Computed values

With SCAN, we obtain for an ultrathin sheet of BiSbTe3 an electron affinity of 4.37 eV.
Calculations on an ultrathin sheet of WSe2 (strained +0.5% along both in-plane axes) with Stillinger-Weber (force field) yield a lowest optical phonon at the zone centre (negative if imaginary) of 173.7 cm⁻¹.
Calculations on TiNbC2 (P4/mmm) (at a pressure of 4.5 GPa) with r2SCAN meta-GGA yield a density of states within about 0.2 eV of the Fermi level of 0.305 states/eV per atom and a mean Fermi velocity of 6.640 10⁵ m/s.
With rev-vdW-DF2, we obtain for MoSnTe4 (P-6m2) a calculated band gap of 0.00 eV.
With DFT (PBE), we obtain for marcasite FeS2 (Pnnm) a mean electron mass of 1.48 m_e.
Calculations on Ga4Te2SeS (P3m1) with PBE+D3(BJ) yield a calculated band gap of 0.48 eV.
With DFT-LDA, we obtain for ZrW2TiSi4 (Pmm2) (+0.5% biaxial strain in the (100) plane) a density of states within about 0.2 eV of the Fermi level of 0.423 states/eV per atom, an energy relative to the unstrained cell of 0.793 meV/atom and a mean in-plane stress, positive in tension of 1.685 GPa.
With SevenNet-0+D3(BJ) (machine-learned potential), we obtain for BaSi2O5 (C2/m) a lowest optical phonon at the zone centre (negative if imaginary) of 57.94 cm⁻¹.
Calculations on HfTi2WO8 (Imm2) with DFT (PBEsol) yield an energy of formation of -2.92 eV/atom.
Calculations on Pt2NiCuAl5 (P3m1) (at a pressure of 4.5 GPa) with DFT (PBEsol) yield a change in volume of -3.175 %.
Calculations on Hf3Nb2Se10 (I4/mmm) with SCAN yield a density of states within about 0.4 eV of the Fermi level of 0.742 states/eV per atom.
With LAK, we obtain for GdCuInO4 (I4mm) (remark: doubtful) a density of states within about 0.2 eV of the Fermi level of 0.101 states/eV per atom and a spin polarisation near the Fermi level of -10.19 %.